Computed values

According to vdW-DF2, orthorhombic Ca$_2$IrO$_4$ (space group Cmmm) has a mean density of states in a window of roughly ±0.4 eV centred on E$_F$ of 0.438 states/eV per atom.
At the r²SCAN level, Zn substituting for Mn in YMn2Pd9 (space group P4/mmm) (1 in 4) (remark: not the ground state) shows a mean density of states in a window of roughly ±0.4 eV centred on E$_F$ of 0.729 states/eV per atom, a near-E$_F$ spin polarization of -8.69 %, a net spin magnetization integrated over the cell of 14.19 Bohr magnetons and a largest local magnetic moment (spin contribution) of 4.292 Bohr magnetons.
According to r²SCAN, rocksalt scandium monosulphide has a mean density of states in a window of roughly ±0.4 eV centred on E$_F$ of 0.533 states/eV per atom, a Hill-averaged shear modulus G$_H$ of 58.11 GPa, a modulus of elasticity (Hill average) of 147.5 GPa, an elastic stiffness constant C$_{11}$ of 252.2 GPa, an elastic stiffness constant C$_{12}$ of 33.63 GPa and an elastic stiffness constant C$_{44}$ of 37.00 GPa.
According to HSE06, trigonal Pd$_4$Ag$_5$Sn$_3$ (space group P3m1) has a mean density of states in a window of roughly ±0.4 eV centred on E$_F$ of 0.289 states/eV per atom.
According to HSE06, a neutral Nb vacancy in LaHfNbN3 (space group P21/m) (24-atom cell) has a mean density of states in a window of roughly ±0.4 eV centred on E$_F$ of 0.168 states/eV per atom.
At the N12 level, cubic Ca$_3$InO (space group Pm$\bar{3}$m) shows a mean density of states in a window of roughly ±0.4 eV centred on E$_F$ of 0.529 states/eV per atom.
At the r²SCAN level, TiTaIr2Co4 (space group Pmm2) shows a mean density of states in a window of roughly ±0.4 eV centred on E$_F$ of 0.830 states/eV per atom.
According to LDA, an antimony dopant on a tin site in hexagonal Zr$_5$Sn$_3$P (space group P6$_3$/mcm) (on 1 of 12 sublattice sites) has a mean density of states in a window of roughly ±0.4 eV centred on E$_F$ of 0.510 states/eV per atom.
According to r²SCAN, a neutral H interstitial in V2Pd (space group Fd-3m) (24-atom cell) has a mean density of states in a window of roughly ±0.4 eV centred on E$_F$ of 0.864 states/eV per atom.
At the r²SCAN level, a zinc dopant on a cobalt site in trigonal Fe$_5$Co (space group P$\bar{3}$m1) (x_Zn = 25%) shows a mean density of states in a window of roughly ±0.4 eV centred on E$_F$ of 0.986 states/eV per atom, a near-E$_F$ spin polarization of -72.54 %, a net spin magnetization integrated over the cell of 60.3 Bohr magnetons and a largest local magnetic moment (spin contribution) of 2.849 Bohr magnetons.
According to PBEsol, Ru substituting for Fe in Fe2Co3Ni3 (space group P-1) (1 in 8) has a mean density of states in a window of roughly ±0.4 eV centred on E$_F$ of 1.237 states/eV per atom, a near-E$_F$ spin polarization of -39.50 %, a net spin magnetization integrated over the cell of 43.42 Bohr magnetons and a largest local magnetic moment (spin contribution) of 2.292 Bohr magnetons.
At the HISS level, a neutral carbon-site vacancy (next to 1 Mo, 4 Ti and 1 V) in rhombohedral Ti$_6$VMoC$_4$ (space group R3m) (cell size N$_{atoms}$ = 24) shows a mean density of states in a window of roughly ±0.4 eV centred on E$_F$ of 0.493 states/eV per atom.
At the LDA level, a palladium dopant on a silicon site in hexagonal yttrium disilicide (YSi$_2$) (space group P6/mmm) (on 1 of 16 sublattice sites) shows a mean density of states in a window of roughly ±0.4 eV centred on E$_F$ of 0.432 states/eV per atom.
According to HSE06, In substituting for Ga (site 2 of 2) in TaRh5Ga4 (space group P4/mmm) (1 in 16) has a mean density of states in a window of roughly ±0.4 eV centred on E$_F$ of 0.280 states/eV per atom.
At the HSE06 level, a gold dopant on a hafnium site (15-fold site) in hexagonal Hf$_5$Ge$_3$ (space group P6$_3$/mcm) (on 1 of 20 sublattice sites) shows a mean density of states in a window of roughly ±0.4 eV centred on E$_F$ of 0.368 states/eV per atom.
According to HSEsol, tetragonal V$_2$W (space group I4/mmm) has a mean density of states in a window of roughly ±0.4 eV centred on E$_F$ of 0.954 states/eV per atom.
According to LDA, CuO (space group P42/mmc) has a mean density of states in a window of roughly ±0.4 eV centred on E$_F$ of 0.575 states/eV per atom.
According to WC, tetragonal ZrTiPd$_2$ (space group P4/mmm) has a mean density of states in a window of roughly ±0.4 eV centred on E$_F$ of 1.073 states/eV per atom.
According to r²SCAN, a neutral zirconium-site vacancy in tetragonal Zr$_2$PdNiCu$_2$Ga$_2$ (space group P$\bar{4}$m2) (cell size N$_{atoms}$ = 32) has a mean density of states in a window of roughly ±0.4 eV centred on E$_F$ of 0.457 states/eV per atom.
At the vdW-DF-C09 level, trigonal W$_3$VS$_7$Te (space group P3m1) shows a mean density of states in a window of roughly ±0.4 eV centred on E$_F$ of 0.215 states/eV per atom, a near-E$_F$ spin polarization of -13.09 % and a largest local magnetic moment (spin contribution) of 0.509 Bohr magnetons.
According to LDA, a neutral carbon self-interstitial in trigonal TaNb$_2$SiC$_4$ (space group P3m1) (cell size N$_{atoms}$ = 32) has a mean density of states in a window of roughly ±0.4 eV centred on E$_F$ of 0.365 states/eV per atom.
According to r²SCAN, tetragonal TaNi$_8$ (space group I4/mmm) has a mean density of states in a window of roughly ±0.4 eV centred on E$_F$ of 0.920 states/eV per atom, a near-E$_F$ spin polarization of -52.07 % and a largest local magnetic moment (spin contribution) of 0.429 Bohr magnetons.
At the PBEsol level, a neutral Si vacancy (next to 3 C and 1 Ge) in Si4C3Ge (space group Pmn21) (32-atom cell) shows a mean density of states in a window of roughly ±0.4 eV centred on E$_F$ of 0.107 states/eV per atom.
According to r2SCAN+SOC, a neutral carbon-site vacancy (next to 1 Nb, 1 Ta and 4 Ti) in tetragonal Ti$_2$TaNbC$_4$ (space group I4/mmm) (cell size N$_{atoms}$ = 32) has a mean density of states in a window of roughly ±0.4 eV centred on E$_F$ of 0.302 states/eV per atom.